Crystal, Symmetry, Method, Remark, Result
orthorhombic YZrAl2, No. 47, DFT-r2SCAN, -, "ε″ (interband, 0.5 eV) 63; ε″ (interband, 0.75 eV) 42; ε″ (interband, 1 eV) 25; ε″ (interband, 1.25 eV) 21; ε″ (interband, 1.5 eV) 22; ε″ (interband, 2 eV) 19"
cubic AlTi7N8, No. 225, DFT-r2SCAN, -, main component Vzz of the EFG tensor at Al 0.00 ×10²¹ V/m²
hexagonal Ca2LaAg6, No. 191, DFT-r2SCAN, -, mean Bader charge on calcium atoms 1.41 e; mean Bader charge on lanthanum atoms 1.46 e; mean Bader charge on silver atoms -0.71 e
rhombohedral IrTe2Br, No. 160, DFT-HSE06, -, theoretical bandgap energy 0.90 eV
Ni2Cu3Zn3, P-62m, DFT-r2SCAN, -, spectral width of the hyperbolic regime 0.00 eV; interband ε2 averaged over 800–2500 nm 32
monoclinic YAu6Ga, No. 12, DFT-r2SCAN, -, theoretical bandgap energy 0.00 eV
orthorhombic CaLaON, No. 57, DFT-r2SCAN, -, electron effective mass for density of states calculations 0.75 m_0; effective density of states for electrons at T = 300 K 1.6e+19 cm^-3; energy separation to the next conduction band 0.23 eV; effective mass of holes 0.92 m_0; hole density-of-states effective mass 3.8 m_0; effective density of states at the valence band edge at 300 K 1.8e+20 cm^-3
orthorhombic SrRh2Ga3, No. 63, DFT-r2SCAN, -, colour parameter L* 78; CIELAB a* 0.00; b* value 9; chroma (C*ab) 9
tetragonal Sc5Ru4Cu, No. 123, DFT-r2SCAN, -, formation enthalpy -0.55 eV per atom
tetragonal ScMgRh5P2, No. 123, DFT-r2SCAN, -, unscreened Drude ħω_p 4.31 eV; lowest principal unscreened plasma frequency 4.26 eV; lowest plasmon energy ħω_pl 18.97 eV; localised surface plasmon Q factor (−ε1/ε2) for 633 nm light 0.39; solar absorptivity of the opaque material 36 %; visible light transmittance of a 10 nm film 22 %
Sc4AsP3, Cmmm, DFT-r2SCAN, "metallic, and in good metals electrons carry most of the heat", electron thermal conductivity ke at 300 K (WF law) 40 W/m·K; Pugh's ratio B/G 1.48; speed of longitudinal sound waves 7.10 km s⁻¹; shear-wave speed cs 4.23 km s⁻¹; average acoustic velocity 4.69 km s⁻¹; T_Debye 521 K; lower limit of lattice thermal conductivity 1.2 W/m·K
monoclinic ZnMo6Te6, No. 5, r2SCAN+rVV10, -, formation enthalpy -0.27 eV per atom